Calculated properties

* LuCuO<sub>3</sub> (Pnma), at 600 K: r2SCAN Λ<sub>median</sub> of heat-carrying phonons 13 nm, median group velocity of heat-carrying phonons 2.6 km s⁻¹, median relaxation time of heat-carrying phonons 4.9 ps